First-principles data

## Na2CuF4 in P21/c, [010] axis strained uniaxially by +1%
PBE results
remark: doubtful
conduction-band effective mass: 5.03 m0

## Na2Bi2S3Te in Cm, uniaxially strained by +1.6% along [100], zero transverse strain
PBE0@PBE results
computed lowest direct bandgap: 2.554 eV

## Hf3Si3P8 in Imm2
LDA results
DOS within ~0.4 eV of E_F: 0.359 states/eV per atom

## Y3AlN4 in P-43m
GW (G0W0 from PBE) results
computed lowest direct bandgap: 1.525 eV

## CrFeNi2P2 in P-62m, -3% isotropic strain within the (0001) plane
PBE results
lattice strain perpendicular to the (0001) planes: 3.107 %

## ordered AlSb0.25As0.75 in P-43m
PBE results
conduction-band effective mass: 0.13 m0

## spinel ZnNi2O4, ferromagnetic (001) planes stacked antiferromagnetically
PBEsol results
average volume per atom: 9.7 Å³ per atom

## kyanite (Al2SiO5), [001] axis strained uniaxially by +3%
r2SCAN results
direction-averaged hole mass m_h (harmonic mean): 2.382 m0
uniaxial normal stress (compression negative): 9.246 GPa

## ordered WSe0.5S1.5, isolated sheet
PBEsol results
remark: doubtful
conduction band minimum below the vacuum level: 3.40 eV

## Nb3WO8 in P2/m, -1% isotropic strain within the (001) plane
PBE results
average volume per atom: 11.7 Å³ per atom

## HfZrGe2O8 in Pmmm, -1% isotropic strain within the (001) plane
PBE results
maximum distance from Hf to its first-shell neighbors: 2.065 angstrom
lattice strain perpendicular to the (001) planes: 0.355 %

## Cd6S3Se2Te in P31m, -3% uniaxial strain along [1-100]
LDA results
strain energy: 3.746 meV atom⁻¹
uniaxial normal stress (compression negative): -1.488 GPa

## ScGaAlN3 in I4mm, -3% biaxial strain in the (001) plane
revPBE results
average volume per atom: 9.9 Å³ per atom

## Al4PAs2Sb in Amm2
GFN1-xTB (tight binding) results
lowest Γ-point phonon frequency excluding acoustic modes (imaginary reported as negative): -42.73 1/cm

## Ti2N2O in I4/mmm
PBE results
bulk modulus: 169 GPa

## ordered Cd0.5Zn0.5Te in P3m1, +1.5% isotropic strain within the (0001) plane
PBEsol+D3 results
conduction-band effective mass: 0.10 m0